compound, symmetry, case, method, remark, result
4H-SiC, P6_3mc, "As_{i} defect, 4H phase, 1 × 10^20 cm^-3 of defects with charge +5, ignoring phonon scattering by free carriers", HSE06 (partly with r²SCAN force constants) + T-matrix and Boltzmann transport, "the same calculation in r2SCAN missed its lab check on dopants that give free carriers; the defect's scattering is probably a little low; from a small supercell, whose images affect the defect strongly", "κ_L (⊥ c, 300 K) 181 W m⁻¹ K⁻¹; lattice contribution to the thermal conductivity in the c direction at 300 K 164 W m⁻¹ K⁻¹"
β-Ga2O3, -, "Nb_{Ga} defect, Ga(oct) site, q = +1, 1 unpaired electron, phonon scattering by free carriers omitted, 1×10^20 cm^-3 defects, orientation-averaged", HSE06 (partly with r²SCAN force constants) + T-matrix and Boltzmann transport, the same calculation in r2SCAN missed its lab check on dopants that give free carriers; the defect's scattering is probably a little low; leaves out scattering by the defect's spin or reorientation, lattice thermal conductivity at 300 K with defect scattering from force-constant changes only 15.3 W m⁻¹ K⁻¹